| compound | space group | system | method | calculated VBM–CBM gap [eV] |
|---|---|---|---|---|
| rhombohedral LaLuAsBi | R3m, No. 160 | -1.5% equibiaxial strain in (0001) | r²SCAN | 0.00 |